Calculated properties

Crystal	Case	Functional	Remark	Result
film of SrZnO2(100) [Pnma] on InGaN2(010) [Pmc21] [wurtzite (10-10)]	-	r²SCAN+rVV10 with HSE06 band edges	-	valence-band edge of SrZnO2 above that of InGaN2 0.75 eV; conduction-band edge of SrZnO2 above that of InGaN2 3.01 eV
Pnma Sr2Sn(100) on R-3m NaHF2(11-20)	-	r²SCAN+rVV10	-	interfacial work of separation 0.65 J m⁻²; minimum interfacial distance 2.46 Å; potential step due to the interface dipole 0.52 eV
film of CuBr(110) [F-43m] on AlInP2(112) [P-4m2] [zincblende (110)], fit 2	-	HSE06	not checked against measurements	valence-band edge of CuBr above that of AlInP2 -0.01 eV; conduction-band edge of CuBr above that of AlInP2 -0.01 eV
HfRh3/CdSe(000-1) Schottky junction	-	r2SCAN	-	interfacial energy γ 0.52 J m⁻²
Ba3MgNb2O9(11-20) [P-3m1] covered by Lu2Ti2O7(110) [Fd-3m]	-	r²SCAN+rVV10	-	interfacial work of separation 1.53 J m⁻²; minimum interfacial distance 2.05 Å; potential step due to the interface dipole -0.41 eV
Ag(111) [Fm-3m] covered by Ga2O3(0001) [R-3c]	-	r²SCAN+rVV10	this method missed its lab check	static dielectric constant ε⊥ of the film perpendicular to its plane 17.8
A-type sesquioxide-structured La2O3(0001) with a Ni(001) overlayer	-	r²SCAN+rVV10 with HSE06 band edges	-	n-SBH 1.77 eV
Fm-3m Pt(110) on I-42d AgInTe2(110)	-	r²SCAN+rVV10	-	minimum interfacial distance 2.55 Å; potential step due to the interface dipole 0.80 eV
TiC(100) [Fm-3m] covered by ZrO2(110) [Fm-3m] (distorted by relaxation)	-	r²SCAN+rVV10	it rests on a soft mode; an idealized interface; this method failed its lab check	relaxed-ion inverse interface capacitance 2.1 m²/F; EOT increase with ions allowed to relax 0.7 Å
Sb/CdZnTe2(001) Schottky junction	-	r2SCAN	-	interfacial energy γ 0.62 J m⁻²
Sc/a-ZrO2 interface	-	r²SCAN with HSE06 band edges	a learned potential made the glass; doubtful	p-SBH 4.269 eV
Se-for-As or Se-for-P substitution at the heterointerface of In0.5Ga0.5As on (001)-oriented InP	1.43×10¹⁴ per cm²	HSE06	-	interfacial segregation energy relative to bulk InP -0.06 eV; interfacial segregation energy relative to bulk In0.5Ga0.5As 0.00 eV; partition energy in In0.5Ga0.5As relative to InP -0.06 eV
PdAs2/CdS(10-10) Schottky junction	-	r²SCAN with HSE06 band edges	this method failed its lab check	n-SBH 0.27 eV; p-SBH 1.89 eV
LaPb3 on Si(111)	-	r²SCAN with HSE06 band edges	this method failed its lab check	n-SBH 0.40 eV; p-SBH 0.71 eV
interface between the GaAs film and the Ge(110) substrate	-	HSE06	-	valence-band edge of GaAs above that of Ge -0.56 eV; conduction-band edge of GaAs above that of Ge 0.02 eV
Zr in place of Ni at the interface of NiSi(001) on Si(001)	1.12×10¹⁴ per cm²	r2SCAN	another sort of site lies lower; the contact is strongly strained; an idealized interface; this method failed its lab check	interfacial segregation energy relative to bulk NiSi -2.51 eV
YS/4H-SiC(000-1) Schottky junction	-	r²SCAN with HSE06 band edges	this method failed its lab check	n-SBH 2.97 eV; p-SBH 0.17 eV
ZrO2(101) (tetragonal zirconia type) with a W(110) overlayer	-	r²SCAN+rVV10 with HSE06 band edges	-	n-SBH 1.67 eV
interstitial H at the type-B CoSi2(111)/Si(111) interface	1.95×10¹⁴ per cm²	HSE06	the contact is strongly strained; a lone dopant may differ; an idealized interface; the same calculation in r2SCAN failed its lab check	interface segregation energy E_seg with respect to bulk Si -1.44 eV; interfacial segregation energy relative to bulk CoSi2 -0.44 eV; site energy inside CoSi2 with respect to that inside Si -1.00 eV
crystalline W3MoC4/a-HfO2 interface, with 2 interfacial O atoms per nm²	-	r2SCAN	a learned potential made the glass	Φm of the separated electrode 5.272 eV; rigid work of separation 2.780 J m⁻²
crystalline Nb3HfN4/a-Al2O3 interface, with 4.5 interfacial O atoms per nm²	-	r2SCAN	a learned potential made the glass	Φm of the separated electrode 5.787 eV
WS2(0001) [P63/mmc] covered by Nb4AlC3(0001) [P63/mmc]	-	r²SCAN+rVV10	-	minimum interfacial distance 2.54 Å; potential step due to the interface dipole 0.04 eV
In2O3(110) [Ia-3] covered by WC(10-10) [P-6m2]	-	r²SCAN+rVV10	-	minimum interfacial distance 1.38 Å; potential step due to the interface dipole 1.29 eV
largely disordered AlZn/a-ZrO2 interface, with 7 interfacial O atoms per nm²	-	r²SCAN with HSE06 band edges	a learned potential made the glass; doubtful	p-SBH 4.189 eV
P4/nmm TaMoN(001) on P-3m1 TiS2(0001)	-	r²SCAN+rVV10 with HSE06 band edges	this method failed a lab check: a barrier's change between two metals on one substrate	n-SBH 0.24 eV; p-SBH 0.38 eV
R-3m PtCoO2(01-12) on F-43m BN(110)	-	r²SCAN+rVV10 with HSE06 band edges	this method failed a lab check: a barrier's change between two metals on one substrate	n-SBH 3.35 eV; p-SBH 2.44 eV
Ta2Se/single-layer SnO	-	r²SCAN+rVV10	-	unrelaxed W_sep 0.263 J m⁻²; interfacial spacing 3.56 Å; WF of the contact 3.724 eV; vacuum level change (sheet-covered minus bare surface) 0.067 eV
interstitial Cl at the TiC(111)/4H-SiC(0001) interface	0.76×10¹⁴ per cm²	r2SCAN	an idealized interface; this method failed its lab check on Si and Ge	impurity segregation energy at the interface with respect to the 4H-SiC bulk -5.44 eV; interfacial segregation energy relative to bulk TiC 1.28 eV; n-type SBH modulation by the interfacial dopant, relative to the undoped contact 0.01 eV
Ni3Si on SiGe(110)	-	r2SCAN	-	interfacial energy γ 0.96 J m⁻²
β-YF3-structured YF3(111) with an In(101) overlayer	-	r²SCAN+rVV10 with HSE06 band edges	-	n-SBH 3.79 eV
CuAlO2(10-10) [P63/mmc] covered by BaTiO3(100) [Amm2]	-	r²SCAN+rVV10	-	interfacial work of separation 1.00 J m⁻²; minimum interfacial distance 1.93 Å
crystalline V3ZrC4/a-Al2O3 interface	-	r²SCAN with HSE06 band edges	a learned potential made the glass; doubtful	p-SBH 4.029 eV